Simulation summary

We ran r²SCAN+D3(BJ)+SOC on HfTa2CN2 (space group I4mm) and found that its density of states N(E) averaged over approximately EF ± 0.2 eV is 0.257 states/eV per atom.
When CaZrIr (space group P4/nmm) is calculated with rSCAN, the density of states N(E) averaged over approximately EF ± 0.2 eV is 1.073 states/eV per atom.
When TiAl3-type Pd3In (+0.75% uniaxial strain parallel to [110]) is calculated with LAK, the density of states N(E) averaged over approximately EF ± 0.2 eV is 0.336 states/eV per atom and the average Fermi velocity is 7.800 10⁵ m/s.
We ran LDA on Ta4N3 (space group I4/mmm) and found that its density of states N(E) averaged over approximately EF ± 0.2 eV is 0.316 states/eV per atom.
We ran MN15-L on BaAg5 (space group F-43m) and found that its density of states N(E) averaged over approximately EF ± 0.2 eV is 0.665 states/eV per atom.
When PbGe (space group Cm) (at p = 3 GPa) is calculated with r2SCAN, the density of states N(E) averaged over approximately EF ± 0.2 eV is 0.170 states/eV per atom.
When Hf2InC MAX phase (space group P6_3/mmc) (at p = 16 GPa) is calculated with r2SCAN, the density of states N(E) averaged over approximately EF ± 0.2 eV is 0.227 states/eV per atom.
When MgIrCuAl (space group F-43m) is calculated with WC, the density of states N(E) averaged over approximately EF ± 0.2 eV is 0.348 states/eV per atom and the average Fermi velocity is 8.194 10⁵ m/s.
We ran vdW-DF3-opt2 on SrCuGe3 (space group I4mm) and found that its density of states N(E) averaged over approximately EF ± 0.2 eV is 0.245 states/eV per atom.
When ZrGaSe (space group P4/nmm) is calculated with PBEsol, the density of states N(E) averaged over approximately EF ± 0.2 eV is 0.503 states/eV per atom, the Drude ħω_p (rms average over x, y and z) is 4.483 eV, the in-plane Drude plasma frequency is 5.170 eV, the intraband plasma energy for polarisation parallel to the c axis is 2.612 eV, the bulk resistivity × MFP, directional mean is 15.50 10⁻¹⁶ Ω m² and the basal-plane resistivity scaling figure of merit (ρ0λ) is 12.44 10⁻¹⁶ Ω m².
We ran r2SCAN on La2Sc2Sn2N (space group I4/mmm) (on the lattice of La2Sc2Ge2N) and found that its density of states N(E) averaged over approximately EF ± 0.2 eV is 0.757 states/eV per atom.
We ran HSEsol on SrCaPt2Ga (space group Imm2) ((010) biaxial strain, ε = -1.5%) and found that its density of states N(E) averaged over approximately EF ± 0.2 eV is 0.275 states/eV per atom, its total energy per atom referenced to zero strain is 4.929 meV atom⁻¹ and its mean in-plane stress σ∥ (positive = tensile) is -2.448 GPa.
When Cd2PtAg (space group P4/mmm) is calculated with HISS+SOC, the density of states N(E) averaged over approximately EF ± 0.2 eV is 0.251 states/eV per atom.
When HfIn2Tl (space group I-4m2) is calculated with HSE06, the density of states N(E) averaged over approximately EF ± 0.2 eV is 0.285 states/eV per atom, the average Fermi velocity is 8.524 10⁵ m/s, the Hill shear modulus is 41.96 GPa, the Young's modulus E in the Hill approximation is 106.9 GPa, the elastic constant C11 is 122.0 GPa and the elastic constant C12 is 74.84 GPa.
When Y2In (space group P6_3/mmc) (+1.2% uniaxial strain parallel to [1-100]) is calculated with LDA, the density of states N(E) averaged over approximately EF ± 0.2 eV is 1.434 states/eV per atom.
We ran HSE06 on SrCaPdGa (space group Amm2) and found that its density of states N(E) averaged over approximately EF ± 0.2 eV is 0.500 states/eV per atom and its average Fermi velocity is 5.527 10⁵ m/s.
When VNb3 (space group Fm-3m) (with the lattice vectors of TiNb3) is calculated with PBEsol+SOC, the density of states N(E) averaged over approximately EF ± 0.2 eV is 1.636 states/eV per atom and the average Fermi velocity is 4.309 10⁵ m/s.
We ran r²SCAN+SOC on VCo (space group Pm-3m) and found that its density of states N(E) averaged over approximately EF ± 0.2 eV is 0.509 states/eV per atom, its largest local spin magnetic moment μ_spin is 1.526 μB and its highest atom-resolved orbital moment mL in absolute value is 0.042 μB.
When HfNiZn2 (space group F-43m) (on the lattice of HfPdZn2) is calculated with TM, the density of states N(E) averaged over approximately EF ± 0.2 eV is 0.479 states/eV per atom, the average Fermi velocity is 3.884 10⁵ m/s and the largest local spin magnetic moment μ_spin is 0.000 μB.
When PtNO2F6 (space group Cmmm) is calculated with TM, the density of states N(E) averaged over approximately EF ± 0.2 eV is 0.622 states/eV per atom, the degree of spin polarisation around EF is -85.38 % and the largest local spin magnetic moment μ_spin is 0.474 μB.
When Hf2ZrTiN4 (space group Pmmm) is calculated with r2SCAN, the density of states N(E) averaged over approximately EF ± 0.2 eV is 0.353 states/eV per atom.
We ran HSE06 on NbNiPt (space group C2/c) and found that its density of states N(E) averaged over approximately EF ± 0.2 eV is 0.526 states/eV per atom.
We ran LDA on YZrO2 (space group P4/mmm) and found that its density of states N(E) averaged over approximately EF ± 0.2 eV is 0.398 states/eV per atom and its average Fermi velocity is 6.868 10⁵ m/s.
When NaRh3B (space group P6/mmm) is calculated with PBEsol (remark: doubtful), the density of states N(E) averaged over approximately EF ± 0.2 eV is 0.977 states/eV per atom.